DFT results

crystal	space group	system	method	remark	result
rock-salt MgO	-	Ga–Ga complex (GaMg–GaMg), charge -1, spin 1/2, about C2h symmetry, nucleus: O with 4 Mg at 1.90 to 2.12 Å and 1 Ga at 2.13 Å, 2.13 Å from the atom with the most spin, mean of 2 alike	DD-PBE0 on HSE06 geometries	this charge is never the stable one	isotropic ¹⁷O hyperfine coupling a 14.0 MHz; axial ¹⁷O hyperfine coupling b (A∥ = a + 2b) -10.0 MHz; quadrupole coupling eQVzz/h of ¹⁷O 3.04 MHz; net spin on the atom (in its Voronoi cell) 0.036 electrons
O/Ru(0001) at θ = 1/4 ML, hcp hollow sites, (2×2)	-	band of the antisymmetric C-H stretch of CH3 bonded to Si (6 modes per cell) at the reacting site after the step SiMe3(NMe2) → SiMe3* + NMe2*, 1.0 nm² surface cell	rev-vdW-DF2	the product may have lower forms	mean length of the stretching bonds 1.103 Å
SiO2(101) surface (α-cristobalite) bearing 4.9 OH/nm² as single silanols	-	reaction O-H* + SbI3 → O-SbI2* + HI (first ligand exchange), 1.63 nm² supercell	transition-state theory on HSE06-D3(BJ)//r²SCAN+rVV10	r2SCAN+rVV10 missed its lab check on barriers; a higher saddle may lie on the way; the products lie above the transition state	log10 of the rate constant of crossing the barrier in s⁻¹ (from the adsorbed state, 400 °C) 5.5
Pd3Be	Cmcm	-	HSE06 hybrid DFT	not checked against measurements	Fermi surface area summed over both spins 25.5 Å⁻²; mean Fermi velocity 9.24 ×10⁵ m/s; density of states at the Fermi level 0.228 states/(eV atom)